First-principles data

Nb4Sn3 (I4/mmm), (101) surface, 3.5 Å film; PBEsol+DMFT; maximum long-time d-shell magnetic moment in the paramagnetic phase: 0.179 μB; maximum instantaneous local moment of a d shell: 1.793 μB
AgCdHgAlS4 (Ama2); DFT-LDA (remark: doubtful: it includes the strain energy of another functional's geometry); enthalpy of formation: -0.62 eV atom⁻¹
(001)-oriented orthorhombic LiCaSb surface (Pnma, no. 62), thickness t = 8.2 Å; HSE12; computed E_g: 1.52 eV
h-YInO3, C substituting for O (site 3 of 4), on 1 of 18 sublattice sites; r2SCAN+D3(BJ)-ATM; energy of substitution: 8.71 eV
monoclinic AgCuSnTe3 (P21/m, no. 11), neutral Te antisite on the Ag site, 24-atom host supercell; DFT-LDA (remark: doubtful: the cells may differ in a second way, such as a distortion that only some of them made, so their differences needn't come from the stated change); electronic density of states near the Fermi level (within about 0.4 eV): 0.436 states/eV per atom
tetragonal UFe2P2 (P4/nmm, no. 129), Mn substituting for Fe (4-fold site), with 12.5% manganese; AM05 (remark: doubtful: the average over energy may be far from the value at the Fermi level itself, and can even change the other way); electronic density of states near the Fermi level (within about 0.4 eV): 1.298 states/eV per atom
tetragonal Hf2ZrTiO8 (P-42m, no. 111), Nb substituting for Ti, on 1 of 4 sublattice sites; DFT (r2SCAN); energy of substitution: 2.22 eV
PtCoO2 (R-3m), Au substituting for Co, 1 in 7; DFT (r2SCAN); electronic density of states near the Fermi level (within about 0.4 eV): 0.219 states/eV per atom; spin polarization near the Fermi level: 18.24 %; total spin moment m_s of the cell: 2.019 μB; largest atomic spin magnetic moment: 0.787 μB
tetragonal HfCo4Ge6 (I-42m, no. 121); DFT (r2SCAN); unit cell dimension a: 6.142 Å; unit cell dimension c: 8.529 Å; theoretical density: 8.774 g/cm³; average nearest-neighbor distance ⟨d_NN⟩: 2.341 Å; shortest interatomic distance: 2.289 Å
(101)-oriented tetragonal Zr4AlAs surface (P4/mcc, no. 124), thickness t = 6.3 Å; HISS; electronic density of states near the Fermi level (within about 0.2 eV): 0.539 states/eV per atom
tetragonal Y2Au3Al4Sn (P-4m2, no. 115), neutral vacancy on the Al sublattice (site 1 of 3), 40-atom host supercell; DFT-LDA; electronic density of states near the Fermi level (within about 0.4 eV): 0.389 states/eV per atom
monoclinic ZrO2, Mn substituting for Zr, on 1 of 8 sublattice sites; DFT (r2SCAN); total spin moment m_s of the cell: 3 μB; largest atomic spin magnetic moment: 2.651 μB
(11-20)-oriented C40 TaGe2 surface, thickness t = 4.1 Å; DFT (r2SCAN); electron work function: 4.58 eV
orthorhombic InAl2P2Sb (Imm2, no. 44); hybrid DFT (HSE06); computed direct band gap: 1.267 eV; reciprocal of the direction-averaged inverse hole effective mass: 0.324 m_e
(110)-oriented cubic MgCuP surface (F-43m, no. 216), thickness t = 8.2 Å; DFT-LDA; electron affinity (EA): 3.61 eV
Sn2PbSi3C4Ge2 (P1); PET-OMat-S (machine-learned potential); enthalpy of formation: 0.62 eV atom⁻¹